tetragonal Ba3SrIn4P4 [I4mm, #107]
functional: SCAN+rVV10
remark: doubtful: it includes the strain energy of another functional's geometry
mixing energy relative to SrInP and BaInP in the P4/nmm structure: 10.26 meV per atom